Mg23 Y6 (space group Fm-3m) / DFT (r2SCAN) / mean Bader charge on yttrium atoms 1.15 e
Pm1 S4 Tb1 Tl2 (space group P2/m) / r2SCAN+rVV10 / mean Bader charge on thallium atoms 0.61 e / mean Bader charge on promethium atoms 1.93 e / mean Bader charge on terbium atoms 1.94 e / mean Bader charge on sulfur atoms -1.28 e
K2 Sb2 Se1 Te3 (space group P1), 121Sb Mössbauer effect / r2SCAN+rVV10 / ⟨δ⟩ relative to InSb -4.63 mm/s
Sr2Ga3Sn (space group Fmmm) / DFT (r2SCAN) / (ρλ)_max (worst transport axis) 67.4 ×10⁻¹⁶ Ω m²